Computed values

With r²SCAN ΔSCF on r²SCAN+rVV10 geometries, we obtain for a surface Hf atom (bonded to 6 O; 1.7 Å below the adsorbate-free surface's top heavy atom) beside reacted Sn(NMe2)4 (turned into C8H25N4Sn (with H from the slab, on Hf and N)) on aminated (001) surface of monoclinic HfO2 with 3.8 bridging NH2 and 3.8 bridging OH groups per nm² (coverage 0.95 per nm²) (remark: its lab check passed, but had no case like this; the surface is metastable, as it has a lower form; its calibration, in a metal, may not carry over; other products may be lower; less sure for a transition metal in a compound) a Hf 4f7/2 binding energy (referenced to the vacuum level of the adsorbate-free surface, calibrated to one measured line) of 20.36 eV.